[Ga(C$_{2}$H$_{6}$O$_{7}$P$_{2}$)(H$_{2}$O)$_{4}$]+ (solvent: water), octahedral, singlet, ligand bound by 2 phosphoryl O, protonated at alcohol O and phosphoryl O ×2; ligand, in any protonation state: 1-hydroxyethane-1,1-diphosphonate | B3LYP-D4/C-PCM with no outer waters | bond length from Ga to the ligand's phosphoryl O: 1.953 Å | shortest bond length from Ga to water: 2.016 Å | longest bond length from Ga to water: 2.026 Å